DFT results

[r²SCAN] amorphous ternary oxide containing gallium and zinc in a mole ratio of 1 to 2, Zn atom (bonded to 4 O; 2.87 Å from the defect) at an O vacancy holding one H (charge +1; as H on metal; the missing O was bonded to 2 Ga and 1 Zn; nearest metals Ga at 1.7 Å, Zn at 2.9 Å, Ga at 3.0 Å, Zn at 3.4 Å and Zn at 3.4 Å) (remark: such values missed their lab check; a learned potential made the glass; the sign means little, as η is near 1): zinc-67 quadrupolar coupling C_Q = 9.7 MHz, η (EFG) = 0.90
[LAK] Pd₃Sr₂P₃ (Immm, #71), r2SCAN-optimized geometry with lattice parameters a < b < c: average Fermi velocity = 5.57 ×10⁵ m/s
[PBEsol on r2SCAN geometries] substitutional W on the Ti site in amorphous Ti₄₇N₃₃O₂₀, site-averaged (remark: not checked against measurements; a learned potential made the glass; the electronic state varies in some hops; sites were chosen for an easy hop of the host's atom): Em into a neighbouring V_Ti = 1.61 eV, vacancy-hop activation energy relative to Ti self-diffusion (migration barrier difference minus binding energy) = 0.83 eV
[PBEsol on HSE06 geometries] all-amorphous HfO₂-on-InGaZn₄O₇ stack, O vacancy with added F (charge +1; 0.3 Å into the amorphous InGaZn4O7 from the interface; nearest its centre are F at 0.0 Å, Ga at 1.9 Å and Hf at 2.1 Å) in a stack (remark: atoms' shifts narrowly missed their lab check; one small model of the interface): change in initial-state Ga 2p binding energy caused by the defect at one atom 1.9 Å from its centre = 0.52 eV, change in initial-state Hf 4f binding energy caused by the defect at one atom 2.1 Å from its centre = 0.39 eV, change in initial-state Zn 2p binding energy caused by the defect at one atom 2.6 Å from its centre = 0.11 eV, change in initial-state O 1s binding energy caused by the defect at one atom 2.7 Å from its centre = 0.47 eV, defect-induced initial-state O 1s binding-energy shift averaged over 2 atoms 2.8 Å from the defect center (lower-valued of 2 site types at that distance) = 0.17 eV, defect-induced initial-state O 1s binding-energy shift for one atom 2.8 Å from the defect center (higher-valued of 2 site types at that distance) = 0.27 eV
[r2SCAN+rVV10] Si(OEt)4 adsorbed on bare Ir(111), associative (non-dissociative) adsorption at 0.98 nm⁻²: net charge of the adsorbed species by Bader partitioning = 0.02 e, Φ(with adsorbate) − Φ(without adsorbate) = -1.45 eV
[HSE06 on r2SCAN geometries] amorphous phase of In-Ga-Zn-O with 3:1:1 cation stoichiometry, In atom (neighbours O at 2.09, 2.10, 2.16, 2.17 and 2.17 Å; nearest metal In at 3.22 Å; 2.23 Å from the defect) at an O vacancy (charge +1; the missing O was bonded to 2 In and 1 Ga; nearest metals Ga at 1.9 Å, In at 2.2 Å, In at 2.6 Å, In at 3.5 Å and In at 3.7 Å) (remark: a learned potential made the glass; it may ionize in a larger cell; this form is never the stable one in HSE06): s-orbital spin population in the atom's PAW sphere = 0.009 electrons, p-electron spin moment of the atom within its PAW sphere = 0.006 electrons, d-orbital spin population in the atom's PAW sphere = 0.004 electrons
[TASK on r2SCAN geometries] silicon (space group Fd-3m) substitutionally doped with aluminum to 3.9×10²⁰ atoms/cm³ (0.781 atomic percent), periodic charge-neutral doping, pristine r2SCAN lattice constants, SOC not included (remark: not checked against measurements): number of free holes per dopant atom = 1
[LAK + Boltzmann transport with a constant mean free path] Sc3TlB (Pm-3m), r2SCAN structure (remark: the same calculation in r2SCAN missed its lab check): weak-field ordinary Hall coefficient at 295 K = 5.49 ×10⁻¹⁰ m³/C
[PBEsol + Boltzmann transport] fcc Cu(331) with a flat, clean surface, primitive surface cell (remark: the same calculation in r2SCAN missed its lab check): surface diffuseness 1 − p (0 = fully specular) = 0.339, current-direction-averaged slope of film resistivity versus inverse thickness per surface, thick-film limit = 4.29 μΩ cm nm, thickness-normalized surface resistivity contribution, Δρ·t per surface, thick film, [11̄0] current direction = 1.49 μΩ cm nm, thickness-normalized surface resistivity contribution, Δρ·t per surface, thick film, [116̄] current direction = 7.08 μΩ cm nm, 1 - p, unrelaxed (0 for a specular surface) = 0.340, (ρ_film − ρ0)·t/2 for a thick film with two identical, totally diffuse surfaces = 12.66 μΩ cm nm
[scalar-relativistic MP2] an isolated pair of neutral Tc and Ta atoms, lowest electronic state found, relative to the separate atoms (remark: not checked against measurements; lacks spin-orbit coupling, which matters here; far from CCSD(T), as second order isn't enough): E_int at R = 1.6 Å = -3.096 eV, E_int at R = 1.8 Å = -9.615 eV
[LAK + Boltzmann transport with a constant mean free path] Ni₂YGe₂ (I4/mmm, #139), at the r2SCAN equilibrium geometry (remark: the same calculation in r2SCAN missed its lab check): ordinary Hall coefficient for B ∥ a and ωcτ ≪ 1 at 295 K (RH < 0 for electrons) = 0.933 ×10⁻¹⁰ m³/C, normal Hall coefficient at 295 K in a weak magnetic field parallel to c (negative for n-type conduction) = -0.876 ×10⁻¹⁰ m³/C, orientationally averaged weak-field ordinary Hall coefficient at 295 K = 0.330 ×10⁻¹⁰ m³/C
[ωB97M(2)//PBE0-D3(BJ)] gas-phase reaction InCl2(hfac) → InCl2 + hfac, hfac: hexafluoroacetylacetonato (remark: not checked against measurements): BDE_298 = 375.0 kJ/mol
[detailed balance with unit sticking on RPBE//rev-vdW-DF2] BH₂F(ads) on Mo(110) (remark: the same calculation in rev-vdW-DF2 missed its lab check on binding energies): log10 of the desorption rate constant in s⁻¹ at 200 °C = 1.4, log10 of the desorption rate constant in s⁻¹ at 300 °C = 4.1, log10 of the desorption rate constant in s⁻¹ at 400 °C = 6.0
[r2SCAN+rVV10] freestanding (1̄01)-oriented monoclinic HfO₂ (P21/c) thin film with a thickness of 8 cation layers, εxx = εyy = +3%, clean slab (remark: not checked against measurements): σxx of the identically strained bulk (x ∥ 5.34 Å in-plane lattice vector, tensile > 0) = 12.46 GPa, σyy of the identically strained bulk (in-plane y ⊥ 5.34 Å lattice vector, tensile > 0) = 10.98 GPa, magnitude of the in-plane shear stress along the 5.34 Å cell edge in the bulk crystal at the same strain = 0.01 GPa, surface excess stress parallel to the cell edge of length 5.34 Å (positive values indicate tension) = -5.05 N/m, surface stress τ transverse to the 5.34 Å unit-cell edge (τ > 0 tensile) = 1.41 N/m, magnitude of the surface shear stress along the 5.34 Å cell edge = 0.01 N/m
[PBE0-D3(BJ)//ωB97X-D3(BJ)] the gas-phase dissociative electron attachment e⁻ + VF → V⁻ + F (remark: not checked against measurements): thermochemical threshold at 0 K = 5.13 eV
[ωB97M-V//ωB97X-D3(BJ)] gas-phase DEA reaction InFBr₂ + e⁻ → InFBr⁻ + Br (remark: not checked against measurements): thermochemical threshold at 0 K = -0.16 eV